Calculated properties

- tetragonal W₁₇Ta₅GeSb [I4/mmm, #139]: r2SCAN meta-GGA net spin moment 0.0 μB/atom
- orthorhombic Ni₄SrB [Pnma, #62]: r2SCAN meta-GGA net spin moment 0.0 μB/atom
- monoclinic Mo₈InMg₂₂CuN₃₂ [Cm, #8]: r2SCANh net spin moment 0.0 μB/atom
- monoclinic Mn₂₃Ba₁₁KBP₂₄ [Cm, #8]: r2SCANh (remark: the magnetic order is undecided) net spin moment 0.1 μB/atom
- rhombohedral BiScB₂O₆ [R3̄, #148]: HSE06 hybrid DFT net spin moment 0.0 μB/atom
- orthorhombic thallium uranate [Cmce, #64]: r2SCAN meta-GGA net spin moment 0.0 μB/atom
- trigonal HfZnN₂ [P3m1, #156]: r2SCAN meta-GGA net spin moment 0.0 μB/atom
- monoclinic Al₄GaAs₃P₂ [P2₁, #4]: HSE06 hybrid DFT net spin moment 0.0 μB/atom
- orthorhombic NiZnBa₂O₅ [Amm2, #38]: r2SCAN meta-GGA net spin moment 0.0 μB/atom
- LiMgAlP2 [P21/c]: r2SCAN meta-GGA net spin moment 0.0 μB/atom
- Cs2Sc3O2N2 [P-3m1]: r2SCAN+rVV10 net spin moment 0.0 μB/atom
- tetragonal Ru₃Pt₂ZnO₁₂ [P4̄2₁m, #113]: r2SCAN meta-GGA net spin moment 0.0 μB/atom
- trigonal W₂TeSe₃ [P3̄m1, #164]: r2SCAN+rVV10 net spin moment 0.0 μB/atom
- Cs4AsCl3 [P21]: r2SCAN+rVV10 net spin moment 0.0 μB/atom
- monoclinic SnSb₂O₆Te [C2/m, #12]: r2SCAN meta-GGA net spin moment 0.0 μB/atom
- Cs2BiInS4 [P2/c]: r2SCAN+rVV10 net spin moment 0.0 μB/atom
- orthorhombic Bi₄Sn₂Ti₁₂KSb₈ [Pmm2, #25]: r2SCAN+rVV10 net spin moment 0.0 μB/atom
- trigonal PdZn₂₈O₃₀ [P3, #143]: r2SCAN meta-GGA net spin moment 0.0 μB/atom
- rhombohedral Ga₄Ni₃ [R3̄m, #166]: r2SCAN meta-GGA net spin moment 0.0 μB/atom
- Zr5Nb3N8 [Im-3m]: DFT (PBEsol) net spin moment 0.0 μB/atom
- monoclinic BeCu₄ [P2₁/m, #11]: r2SCAN meta-GGA net spin moment 0.0 μB/atom
- La12AuNb3O28 [Pm]: HSE06 hybrid DFT net spin moment 0.0 μB/atom
- cubic SnBe₂₄Zn₇Te₃₂ [P4̄3m, #215]: r2SCANh net spin moment 0.0 μB/atom
- monoclinic V₂GeAs₃ [Cm, #8]: r2SCAN meta-GGA net spin moment 0.0 μB/atom